{"formula": "GaN", "sg": "P63mc", "case": "recoiling Ga atom, wurtzite structure, bonded to 4 N, 192-atom cell at 0 K, kicked about 3° off [11-20], 33° from pointing at a bonded neighbour, on a line that passes 0.2 Å from the Ga atom 3.2 Å ahead", "xc": "r²SCAN molecular dynamics", "remark": "the pseudopotentials are a few % off in the closest collision", "farthest excursion of the struck atom (after a recoil of 67.5 eV) [Å]": 2.60, "farthest excursion of the struck atom (after a recoil of 74 eV) [Å]": 2.65}
{"formula": "WS2", "case": "W PKA, 2H stacking, CN = 6 (S), 150-atom cell, 0 K, cell parameters from r2SCAN+rVV10, launched in the [-0.32 1 -0.68 -0.47] direction, 16° off the nearest bond, miss distance 0.7 Å from the S atom 2.3 Å in front", "xc": "r²SCAN molecular dynamics", "farthest excursion of the struck atom (after a recoil of 6.91 eV) [Å]": 0.86, "farthest excursion of the struck atom (after a recoil of 11.9 eV) [Å]": 1.54, "farthest excursion of the struck atom (after a recoil of 17.2 eV) [Å]": 3.01, "farthest excursion of the struck atom (after a recoil of 18.8 eV) [Å]": 3.42, "farthest excursion of the struck atom (after a recoil of 20.6 eV) [Å]": 3.78}
{"formula": "Si3N4", "case": "N PKA, β-Si3N4, PKA on a threefold axis and bonded to 3 Si, 182-atom supercell, 0 K, recoil direction ~3° from [10-10], 6° from the direction to a bonded neighbor, impact parameter 0.2 Å with the Si atom 1.7 Å ahead", "xc": "r²SCAN molecular dynamics", "farthest excursion of the struck atom (after a recoil of 35.7 eV) [Å]": 1.34, "farthest excursion of the struck atom (after a recoil of 42.8 eV) [Å]": 1.47, "farthest excursion of the struck atom (after a recoil of 46.9 eV) [Å]": 2.43, "farthest excursion of the struck atom (after a recoil of 51.4 eV) [Å]": 2.26}